Ga3AlP4 (P-43m), Ta on Ga's site, an ordered alloy
functional: DFT-r2SCAN
nearest-neighbour distance d_NN of Ta (neighbour: P), charge +2: 2.41 Å
Ta displacement from the ideal lattice site, charge state +2: 0.02 Å
nearest-neighbour distance d_NN of Ta (neighbour: P), charge +1: 2.43 Å
Ta displacement from the ideal lattice site, charge state +1: 0.02 Å
nearest-neighbour distance d_NN of Ta (neighbour: P), charge 0: 2.45 Å
Ta displacement from the ideal lattice site, charge state 0: 0.01 Å